* F-43m GaP containing 7.7×10²⁰ cm⁻³ of C_P defects (3.12% of P sites), neutral dopants in a periodic supercell, undoped r2SCAN lattice parameters, without SOC: HSE06 on r2SCAN geometries (remark: not checked against measurements) cell volume times rms matrix element of the dopant potential between valence states separated by 0.58 Å⁻¹ and lying 0.27 eV from the band edge 31 eV Å³
* F-43m InP containing 6.1×10²⁰ cm⁻³ of Hg_In defects (3.12% of In sites), periodic impurity array (q = 0), undoped r2SCAN+rVV10 latt. params., w/o SOC: TASK on r2SCAN geometries (remark: not checked against measurements) cell volume times rms matrix element of the dopant potential between valence states separated by 0.53 Å⁻¹ and lying 0.23 eV from the band edge 88 eV Å³
* F-43m GaSb containing 2.7×10²⁰ cm⁻³ of C_Sb defects (1.56% of Sb sites), periodic impurity array (q = 0), undoped r2SCAN+rVV10 latt. params., w/o SOC: r²SCAN (remark: not checked against measurements) cell volume times rms matrix element of the dopant potential between valence states separated by 0.45 Å⁻¹ and lying 0.22 eV from the band edge 19 eV Å³
* BP (F-43m) with a substitutional beryllium concentration of 1.3×10²¹ cm⁻³ (3.12% of the boron sublattice), neutral dopants in a periodic supercell, undoped r2SCAN lattice parameters, without SOC: LAK on r2SCAN geometries (remark: not checked against measurements) cell volume times rms matrix element of the dopant potential between valence states separated by 0.69 Å⁻¹ and lying 0.43 eV from the band edge 64 eV Å³